When Cl₂NbS₂ (No. 12) (uniaxially strained by -1.6% along [100]) is calculated with GLLB-SC, the calculated direct band gap is 2.444 eV.

We ran rev-vdW-DF2 on WMoO6 (Pmc21) and found that its lattice parameter a is 3.740 Å, its b-axis lattice constant is 3.842 Å, its unit cell dimension c is 14.17 Å, its density is 6.128 g/cm³, its avg. NN distance r_NN is 1.788 Å and its min. O–1NN distance is 1.678 Å.

When cubic Br₃CsGe is calculated with AM05, the bulk modulus is 24 GPa.

In experiments on AlP (F-43m), the band gap is 2.45 eV (300 K, indirect). When zinc-blende AlP is calculated with GW (G0W0 from PBE), the calculated VBM–CBM gap is 2.39 eV.

When Pb₃Se₂Te (No. 15) (biaxially strained by -1.6% in the (100) plane) is calculated with MACE-MPA-0 (machine-learned potential), the average volume per atom is 31.5 Å³ per atom.

We ran rev-vdW-DF2 on Au2In (I4/mmm) and found that its average volume per atom is 19.5 Å³ per atom.

We ran GGA-PBE on ZrHf3O8 (P2/m) (on the lattice of ZrTi3O8) (remark: doubtful) and found that its reciprocal of the direction-averaged inverse hole effective mass is 4.297 m_0.

We ran TPSS on H₂Mg₂O₅Si (No. 44) and found that its reciprocal of the direction-averaged inverse hole effective mass is 6.512 m_0.

When MoO₁₂Te₃ (No. 148) (biaxially strained by +1% in the (0001) plane) is calculated with optB88-vdW, the calculated VBM–CBM gap is 1.12 eV.

When O₄SnZr (No. 65) is calculated with GGA-PBE, the static dielectric constant ε_0 is 21.0.

We ran GGA-PBEsol on CoFe₇ (No. 71) (biaxially strained by -0.5% in the (001) plane) and found that its density of states within about 0.2 eV of the Fermi energy is 0.845 states/eV per atom, its near-E_F spin polarization is 34.33 %, its largest local magnetic moment (spin contribution) is 2.500 μB, its ΔE vs. the undeformed cell is 0.705 meV/atom and its average in-plane stress (tensile positive) is -2.099 GPa.

We ran rev-vdW-DF2 on GeO₂Zn (No. 99) and found that its average volume per atom is 15.1 Å³ per atom.